Computed values

## ZrTiC(31-1) slab (C2/m)
r²SCAN results
surface formation energy: 1.88 J/m²

## BaAlO(BO3) (P-6)
HSE results
calculated Eg: 5.70 eV